Computed values

DFT-r2SCAN run on hexagonal TiNi₃SiGe (P6̄m2), at 6 GPa finished: density of states within about 0.2 eV of the Fermi energy = 0.644 states/eV per atom